Crystal  Space group  Functional  Result
Gd4Se4Te3  C2/m  r2SCAN+rVV10  electron density of states mass 1.9 m_e; effective density of conduction states at 300 K 6.6e+19 per cm³; distance to the next conduction band of its spin 0.25 eV; hole mass 0.84 m_e; hole density of states mass 1.6 m_e; effective density of valence states at 300 K 5.2e+19 per cm³
CaCl6Pu  R-3  r2SCAN+rVV10  electron density of states mass 11 m_e; effective density of conduction states at 300 K 8.9e+20 per cm³; distance to the next conduction band of its spin 0.31 eV; distance to the conduction bottom of the other spin 1.05 eV; hole mass 3.6 m_e; hole density of states mass 2.4 m_e